Simulation summary

reaction of aqueous Zn(NO$_3$)$_2$(H$_2$O)$_4$ with NO$_3$⁻ to form Zn(NO$_3$)$_3$(H$_2$O)$_3$⁻ and H$_2$O, ligand, in any protonation state: nitrate by PBE0-D3(BJ)/SMD//B3LYP-D4 with 12 explicit outer waters (remark: the same calculation in ωB97M-V/SMD missed its lab check; the method's mean absolute error on like measurements is 3.3 log units) → log₁₀ K$_{bind}$ (25 °C) -0.6